According to revPBE, tetragonal BaSnHf2O6 (barium tin hafnium oxide) (#123) (5 GPa) (remark: doubtful) has a directionally averaged hole effective mass (harmonic mean) of 1.446 m_e.
At the PBEsol level, monoclinic YInAlN3 (yttrium indium aluminum nitride) (#4) (applied [100]–[010] shear of +2.4%) (remark: doubtful) shows a directionally averaged hole effective mass (harmonic mean) of 1.882 m_e.
According to RPBE, InAl2GaPAs3 (Pm) (remark: doubtful) has a directionally averaged hole effective mass (harmonic mean) of 0.200 m_e.
At the PBEsol level, tetragonal MgO (magnesium oxide) (#136) ([001] axis strained uniaxially by -1%) shows a directionally averaged hole effective mass (harmonic mean) of 1.944 m_e, a strain energy E_s of 0.493 meV per atom and a longitudinal stress in uniaxial tension (+) or compression (−) of -1.256 GPa.
According to GLLB-SC, orthorhombic B3NP2 (#44) ((100) biaxial strain, ε = +1%) has a directionally averaged hole effective mass (harmonic mean) of 0.299 m_e.
At the PBEsol level, orthorhombic SnGe2N4 (#74) ((001) plane strained biaxially by +2%, remaining dimensions unchanged) shows a directionally averaged hole effective mass (harmonic mean) of 0.713 m_e, a strain energy E_s of 12.26 meV per atom and a mean in-plane stress (negative in compression) of 8.470 GPa.
At the r2SCAN+rVV10 level, monoclinic Li2TaNbO6 (lithium tantalum niobium oxide) (#5) (remark: doubtful) shows a directionally averaged hole effective mass (harmonic mean) of 1.410 m_e.
At the r2SCAN level, HgAl2S4 (I-4) (on the lattice of HgGa2S4) (remark: doubtful) shows a directionally averaged hole effective mass (harmonic mean) of 1.594 m_e.